Calculated properties

Compound, Symmetry, System, expt., Functional, Result
CdCl2-type magnesium chloride, -, -, -, revPBE+D3, compression modulus 25 GPa
Ga2YLaO6, "I-42m, tetragonal", -, -, GGA-PBEsol, hole effective mass mh* harmonically averaged over directions 0.862 m_0
antifluorite Li2S, Fm-3m, -, "a = 5.716 Å (antifluorite, ambient conditions), density = 1.63 g/cm³ (fluorite, X-ray)", GGA-PBEsol, a-axis length 5.655 angstrom; density 1.687 g/cc; mean NN distance 2.449 angstrom; min. S–1NN distance 2.449 angstrom; longest S bond length in the first coordination shell 2.449 angstrom
AlCuCoW, "P4mm, tetragonal", uniaxial strain ε = +2% along [100], -, AM05, calculated bandgap 0.00 eV